Calculated properties

Formula, Symmetry, Case, Theory, Remark, Result, experimental value
AsIn4P2Sb, P-4m2, -, HSE06, -, calculated lowest direct bandgap 0.420 eV, -
LiO6RbTa2, R32, -, SCAN, doubtful: it includes the strain energy of another functional's geometry, formation energy -2.82 eV atom⁻¹, -
As4EuIr2Y, Immm, -, PBE+U, -, mean atomic volume 20.0 Å^3/atom, -
RbKMg2F6, P4/mmm, -, PBEsol, -, unit-cell edge length a 4.020 angstrom; length of lattice vector c 8.040 angstrom; D_calc 3.670 g/cm^3; ⟨d_NN⟩ 2.169 angstrom, -
SrPbTi2O6, P4mm, -, HSE06, -, calculated lowest direct bandgap 3.285 eV, -
ReB4, Immm, -, PBE, -, calculated bandgap energy 0.00 eV, -
Al6Ru3Ti, Amm2, under 5 GPa pressure, RPBE, -, density of states N(E) averaged over approximately E_F ± 0.2 eV 0.400 states/eV per atom, -
Co3Fe2Pt3, Fmmm, -, EAM (force field), -, K_0 200 GPa, -
CaCd2O4Zn, Pm, "Pm ordering, 62% unlike pairs", PBE, -, mean atomic volume 16.0 Å^3/atom, -
Ge2PdPt3Si2, Pm, "(010)-plane biaxial strain: +1.5%, cell clamped out of plane", PET-MAD-S 1.6 (machine-learned potential), -, E_strain 6.935 meV/atom; mean in-plane normal stress in the tension-positive convention 4.545 GPa, -
Sn2ZrTiO6, Pmm2, "+3% uniaxial strain along [001], other dimensions held", HSE03, "doubtful: the step to a band edge, which was taken from another method's bands, may not hold here", calculated bandgap energy 2.65 eV, -
CsCl-type cesium bromide, -, +2.4% equibiaxial strain in (110), LDA, -, mean atomic volume 37.2 Å^3/atom, -
NbSe5Ta, P2/m, -, PBEsol, -, D_calc 5.665 g/cm^3; ⟨d_NN⟩ 2.426 angstrom; unit-cell edge length a 6.181 angstrom; b 3.950 angstrom; length of lattice vector c 16.06 angstrom; interaxial angle β in the conventional cell 90.03 deg, -
palladium (Pd), Im-3m, -, r²SCAN, -, D_calc 11.72 g/cm^3; ⟨d_NN⟩ 2.696 angstrom; unit-cell edge length a 3.113 angstrom; shortest interatomic distance involving Pd 2.696 angstrom, Pd (Fm-3m): density 12.02 g/cm³ (at STP)
Al6Mo2Nb, C222, -, rSCAN, -, density of states N(E) averaged over approximately E_F ± 0.2 eV 0.779 states/eV per atom, -
C12Cd, -, 2D sheet, PBEsol, -, vacuum work function 4.32 eV, -